DFT results

rev-vdW-DF2 predicts that the band of the O-H stretch of weakly hydrogen-bonded OH bonded to Si (the lower in wavenumber of 2 such; one mode per cell) at the reacting site after the step Mg-O-H* + HfCl4 → Mg-O-HfCl3* + HCl (earlier: MgCp2 binds at O-H and loses Cp as CpH, then H2O replaces the grafted group's Cp with OH, releasing CpH) on Q³ α-cristobalite SiO₂(101) surface (4.9 SiOH nm⁻²) (1.6 nm² surface cell) (remark: the product may have lower forms) has a d_avg of the bonds involved in the stretching mode of 0.980 Å.